Simulation summary

With r2SCAN+U, we obtain for rhombohedral Ca4SrO5 [R-3m] a magnetic moment per atom of 0.00 μB per atom.

With GGA-PBEsol, we obtain for Li4SnS4 [I222] a magnetic moment per atom of 0.00 μB per atom.

With r2SCANh, we obtain for tetragonal AlCd2LiO4 [I-4] a magnetic moment per atom of 0.00 μB per atom.

Calculations on KTcO(AsO4) [C2/c] with r²SCAN yield a magnetic moment per atom of 0.28 μB per atom.

With r²SCAN, we obtain for monoclinic Mn2MgN2 [C2/m] a magnetic moment per atom of 0.00 μB per atom.

With r2SCAN+rVV10, we obtain for Li4P2S6 [P-31m] a magnetic moment per atom of 0.00 μB per atom.

Calculations on Hg2IBr3 [P21] with r2SCAN+rVV10 yield a magnetic moment per atom of 0.00 μB per atom.

Calculations on tetragonal FeLi2O4 [I-4] with GGA-PBE yield a magnetic moment per atom of 0.00 μB per atom.